First-principles data

tetragonal Sb$_{2}$CrO$_{2}$S$_{3}$ in #139 (treated as non-magnetic) was studied in DFT-PBEsol, where its cell parameter a equals 3.572 Å, its lattice parameter c equals 19.28 Å, its density equals 5.721 g/cm^3 and its mean nearest-neighbour (NN) spacing equals 2.245 Å. rhombohedral Nb$_{2}$V$_{3}$Mo in #166 (ε$_{biax}$ = -3% in the (0001) plane) was studied in r2SCAN+SOC, where its atomic volume equals 15.2 A^3/atom. monoclinic Sn$_{3}$TiSSe$_{7}$ in #8 was studied in rVV10, where its atomic volume equals 26.0 A^3/atom. Nb7Cu in I4/mmm was studied in LDA (VWN), where its calculated band gap equals 0.00 eV.